Computed values

Task: estimate the r2SCAN+D3(BJ) result for a sheet of NbF4 (I4/mmm) (2 layers).
Answer: mean distance to the nearest neighbour 1.934 Å, height between the outermost atoms 7.651 Å and mean spacing of the layers 3.950 Å

Task: estimate the DFT (r2SCAN) result for a substitutional boron impurity at the selenium site (B_Se) (3-fold site) in Chevrel-phase Mo3Se4 (1 out of 16).
Answer: substitution energy 3.36 eV

Q: What does rVV10 give for a sheet of In2SeS (P63mc) (4 layers)?
A: The hole mass (harmonic mean over directions) is 2.141 m_e.

Task: estimate the DFT (PBEsol) result for Ti4CoAg(110) surface (P4/mmm) (8.3 Å thick layer).
Answer: density of states within about 0.2 eV of the Fermi level 1.083 states/eV per atom, spin polarisation near the Fermi level 17.43 % and largest spin moment on one atom 0.756 μB

Task: estimate the B3LYP result for Ga14Se7Bi2Te12 (P1) (close pair).
Answer: calculated gap between filled and empty levels 0.703 eV

Task: estimate the DFT-LDA result for a sheet of InCl3.
Answer: electron affinity 4.25 eV

Task: estimate the GAM result for a substitutional silicon impurity at the copper site (Si_Cu) in Cu2SnTe3 (Cm) (1 out of 10) (remark: doubtful: it includes the strain energy of another functional's geometry).
Answer: substitution energy 1.60 eV

Q: What does DFT (PBEsol) give for neutral interstitial cadmium (Cd_i) in Cd2In2O5 (R3m) (36-site supercell, all Δμ = 0 relative to the elemental phases)?
A: The formation energy is 1.89 eV.

Q: What does r2SCAN+rVV10 give for La2CrO6(001) surface (C2/c) (16.0 Å thick layer)?
A: The surface energy is 0.91 J/m2.

Q: What does DFT (r2SCAN) give for SrMgSi4 (P6/mmm)?
A: The density of states within about 0.4 eV of the Fermi level is 0.416 states/eV per atom.

Task: estimate the HSEsol result for the (100) surface of HfNbAg (P4/nmm) (6.8 Å film) (remark: doubtful: it includes the strain energy of another functional's geometry).
Answer: surface energy 2.23 J/m2

Q: What does HISS give for GaB5P6 (P3m1)?
A: The density of states within about 0.4 eV of the Fermi level is 0.023 states/eV per atom.

Task: estimate the DFT-LDA result for a two-dimensional (2D) nanosheet of VSn2S6 (R-3) (layer count 2).
Answer: work function 6.30 eV

Task: estimate the PET-MAD-S 1.6 (machine-learned potential) result for half-Heusler NaCdAs.
Answer: bulk modulus 44 GPa

Task: estimate the DFT-LDA result for Pd3Ni3AgAu2In6 (R3) (remark: doubtful: it includes the strain energy of another functional's geometry).
Answer: formation energy -0.28 eV/atom

Task: estimate the hybrid DFT (HSE06) result for a substitutional lutetium impurity at the scandium site (Lu_Sc) in ScTaCo2Bi2 (Pmn21) (1 out of 4).
Answer: calculated widest gap near the Fermi level 1.070 eV and calculated gap between filled and empty levels 1.070 eV

Task: estimate the optB88-vdW result for Hf2MnRh(110) surface (P4/mmm) (4.5 Å thick layer).
Answer: magnetic moment 0.45 μB/atom

Task: estimate the DFT (r2SCAN) result for NiCu8Al3 (C2).
Answer: lattice constant a 5.168 Å, lattice constant b 5.163 Å and lattice constant c 11.03 Å

Q: What does hybrid DFT (HSE06) give for a substitutional nitrogen impurity at the oxygen site (N_O) (site 1 of 3) in cadmium monoxide (R3m) (1 out of 12)?
A: The calculated gap between filled and empty levels is 0.000 eV, the net spin moment of the cell is 1 μB and the largest spin moment on one atom is 0.535 μB.

Q: What does rev-vdW-DF2 give for β-Sr2GeN2(110) surface (4.8 Å thick layer)?
A: The ionization potential is 2.96 eV.

Task: estimate the hybrid DFT (HSE06) result for a substitutional vanadium impurity at the titanium site (site 1 of 3) in Ti5Sn2 (C2/m) (1 out of 20) (remark: doubtful).
Answer: substitution energy -1.48 eV

Task: estimate the MACE-MPA-0 (machine-learned potential) result for La2AgCu(110) surface (Pmc21) (7.3 Å thick layer).
Answer: surface energy 0.79 J/m2

Task: estimate the HISS result for rhombohedral neodymium oxide fluoride(0001) surface (R-3m) (6.5 Å thick layer).
Answer: electron affinity 1.20 eV

Q: What does DFT (r2SCAN) give for TiPtO4 (I41md)?
A: The formation energy is -1.96 eV/atom.

Q: What does r2SCAN+SOC give for a neutral Ir vacancy (8-fold site) in Ir2Ni3Cu3Al8 (P4mm) (32-atom cell)?
A: The density of states within about 0.4 eV of the Fermi level is 0.298 states/eV per atom.

Q: What does r2SCAN+D3(BJ) give for a substitutional antimony impurity at the zinc site (Sb_Zn) (site 1 of 2) in CdZn2S3 (R3m) (1 out of 8)?
A: The net spin moment of the cell is 1 μB and the largest spin moment on one atom is 0.328 μB.

Q: What does HSE12 give for a two-dimensional (2D) nanosheet of CdCl2-type nickel(IV) oxide (layer number N = 1)?
A: The calculated band gap is 3.56 eV.

Q: What does vdW-DF-cx give for W8Cr(110) surface (I4/mmm) (13.2 Å thick layer)?
A: The density of states within about 0.2 eV of the Fermi level is 0.682 states/eV per atom.

Q: What does DFT (PBEsol) give for Mg2AuSn(110) surface (P4/mmm) (6.9 Å thick layer)?
A: The work function is 4.15 eV.

Q: What does WC give for SrMg2PtIn(100) surface (I4mm) (13.1 Å thick layer)?
A: The density of states within about 0.2 eV of the Fermi level is 0.556 states/eV per atom.

Q: What does r2SCAN+rVV10 give for Fe substituting for Ag in B11 TiAg (P4/nmm) (1 in 16)?
A: The density of states within about 0.4 eV of the Fermi level is 0.521 states/eV per atom, the spin polarisation near the Fermi level is -9.35 %, the net spin moment of the cell is 2.239 μB and the largest spin moment on one atom is 2.951 μB.

Task: estimate the PET-OMat-S (machine-learned potential) result for WMo2Ru5 (Fmm2).
Answer: formation energy -0.03 eV/atom